Simulation summary

Ga<sub>2</sub>Li<sub>10</sub>SeS<sub>7</sub> (space group Cm, monoclinic), short dopant–dopant distance | DFT-LDA (remark: doubtful: it includes the strain energy of another functional's geometry) | defect–defect interaction energy (negative if attractive) -0.015 eV
Li3Tl12S2F13 (space group P1), far pair | r2SCAN meta-GGA (remark: doubtful: the cells may differ in a second way, such as a distortion that only some of them made, so their differences needn't come from the stated change) | defect–defect interaction energy (negative if attractive) -3.159 eV
Hg7ZnAsTe7 (space group Cm), middle pair | PET-MAD-S 1.6 (machine-learned potential) (remark: doubtful: the cell, or its vacuum, may be too small for this result) | defect–defect interaction energy (negative if attractive) 0.206 eV
Nb<sub>2</sub>Ta<sub>8</sub>C<sub>7</sub>S (space group C2/m, monoclinic), pair in the middle configuration | HSE06 hybrid DFT (remark: doubtful: it includes the strain energy of another functional's geometry) | defect–defect interaction energy (negative if attractive) 0.128 eV
GaAl<sub>4</sub>B<sub>7</sub>P<sub>12</sub> (space group Cm, monoclinic), short dopant–dopant distance | r2SCAN meta-GGA (remark: doubtful: the cell isn't fully relaxed) | defect–defect interaction energy (negative if attractive) -0.451 eV
Cu<sub>8</sub>Au<sub>7</sub>V (space group I4/mmm, tetragonal), pair in the middle configuration | HISS (remark: doubtful: it includes the strain energy of another functional's geometry) | defect–defect interaction energy (negative if attractive) -0.162 eV
Zn8CS7 (space group P3m1), middle pair | r2SCAN meta-GGA (remark: doubtful) | defect–defect interaction energy (negative if attractive) 0.166 eV
Ta9As2Te16 (space group P1), far pair | HSE06+D3(BJ) (remark: doubtful: it includes the strain energy of another functional's geometry) | defect–defect interaction energy (negative if attractive) 0.000 eV